InGaZnO₄ (space group P2/m), N(O)–N(O) center, Ga and Zn ordered in rows, charge -1, spin 1/2, on the O site with 2 Ga and 2 Zn at a mean 2.03 Å and the O site with 2 Ga and 2 Zn at a mean 2.03 Å, about C1 symmetry, nucleus: Ga with 4 O at 1.87 to 2.19 Å and 1 N at 1.91 Å, 1.91 Å from the atom with the most spin
functional: DD-PBE0 on HSE06 geometries
quadrupole coupling eQVzz/h of ⁶⁹Ga: -21.9 MHz
net spin on the atom (in its Voronoi cell): -0.006 electrons

NH₃-mediated hydrolytic rupture of the Si-H bond in Si(OSiH₃)(SiH₃)₂-H (aq), a cluster model of the native oxide on Si, 3 additional explicit H₂O, etchant at 1 mol L⁻¹, associative reaction path
functional: ωB97M-V/SMD//B3LYP-D4
remark: this method missed its lab check; the change with temperature is unreliable
Gibbs energy barrier at 80 °C (largest rise from the reactants or any minimum reached first): 78.6 kJ/mol
log10 of the Eyring rate per bond in s⁻¹ (80 °C, 1 mol/L of etchant): 1.2

amorphous In-Ga-Zn oxide (In:Ga:Zn = 1:4:1), O atom (bonded to 1 Ga and 3 Zn; to 1 Ga and 2 Zn without the defect; 3.71 Å from the defect) at interstitial H (charge +1; as a hydroxyl; nearest metals Ga at 2.4 Å, Ga at 2.4 Å, Zn at 2.4 Å, Ga at 2.8 Å and Zn at 3.1 Å)
functional: LAK on r2SCAN geometries
remark: such values missed their lab check; a learned potential made the glass
quadrupole coupling C_Q of ¹⁷O: -2.18 MHz

Au(111) with no preadsorbed species, band of the antisymmetric C-H stretch of CH3 bonded to Si (6 modes per cell) at the reacting site after the step SiMe3(NMe2) → SiMe3* + NMe2*, cell area 1.2 nm²
functional: r2SCAN+rVV10
remark: not checked against measurements; the real surface's full reconstruction is left out; the product may have lower forms
infrared intensity (per cell, field normal to the surface): 16 km/mol